DFT results

Q: What does DFT (r2SCAN) give for monoclinic VZr₂Se₅S (space group Cm, No. 8) (remark: doubtful: it includes the strain energy of another functional's geometry)?
A: The formation enthalpy is -1.31 eV atom⁻¹.

Q: What does PET-MAD-S 1.6 (machine-learned potential) give for hexagonal Mo₄MgGeC₂ (space group P-6m2, No. 187)?
A: The formation enthalpy is -0.03 eV atom⁻¹.

Task: estimate the DFT (PBEsol) result for rhombohedral CaLuS₂ (space group R-3m, No. 166).
Answer: formation enthalpy -2.10 eV atom⁻¹

Q: What does DFT (r2SCAN) give for rhombohedral In₇As₂Sb₅ (space group R3m, No. 160)?
A: The formation enthalpy is -0.27 eV atom⁻¹.

Task: estimate the SevenNet-0 (machine-learned potential) result for monoclinic CsKO₂Cl (space group Cm, No. 8).
Answer: formation enthalpy -1.35 eV atom⁻¹

Task: estimate the DFT (PBEsol) result for cubic PdAu₂In (space group F-43m, No. 216).
Answer: formation enthalpy -0.26 eV atom⁻¹

Q: What does BLYP give for tetragonal Mg₃Au₂Zn (space group P4/mmm, No. 123)?
A: The formation enthalpy is -0.53 eV atom⁻¹.

Q: What does DFT (LDA) give for Cd5HgSe6 (space group P3m1)?
A: The formation enthalpy is -0.47 eV atom⁻¹.

Task: estimate the DFT (LDA) result for rhombohedral Ga₇P₂N₃Sb₂ (space group R3m, No. 160) (remark: doubtful: it includes the strain energy of another functional's geometry).
Answer: formation enthalpy -0.11 eV atom⁻¹

Q: What does PET-OMAD-S (machine-learned potential) give for triclinic GePbSi₃C₄Sn (space group P1, No. 1)?
A: The formation enthalpy is 0.44 eV atom⁻¹.

Q: What does BEEF-vdW give for hexagonal ZrRu₃Si₂ (space group P6/mmm, No. 191)?
A: The formation enthalpy is -0.53 eV atom⁻¹.

Task: estimate the rMS-RPBEl result for hexagonal AgCuAl₂O₄ (space group P-6m2, No. 187).
Answer: formation enthalpy -1.89 eV atom⁻¹